First-principles data

ReIrAl3 (Cmcm) | r2SCAN | formation enthalpy: -0.6 eV atom⁻¹
sodalite-type C4A3, ion: O, by: vacancy, directions: 1 | r²SCAN (on a learned potential's structures, which DFT didn't relax again where its forces were small, with any size correction from that potential's own relaxations) (remark: here with no correction for the supercell's size) | O vacancy migration barrier along the lowest-energy path: 2.24 eV